{"formula": "LaOBiSeS", "case": "free-standing 2D crystal", "xc": "r²SCAN", "remark": "doubtful: it includes the strain energy of another functional's geometry", "formation energy [eV per atom]": -1.95}
{"formula": "CsRb3Cl4", "sg": "Im-3m", "xc": "MACE-MPA-0 (machine-learned potential)", "isotropic shear modulus μ (Hill approximation) [GPa]": 9.15, "Hill Young's modulus E_H [GPa]": 22.96, "highest Γ-point phonon frequency of the simulation cell [cm⁻¹]": 129.6, "energy of mixing ΔE_mix (reference states: RbCl and CsCl, both in space group Pm-3m) [meV/atom]": 7.786, "Poisson's ratio (Hill)": 0.254, "polycrystalline longitudinal sound velocity [km/s]": 2.901}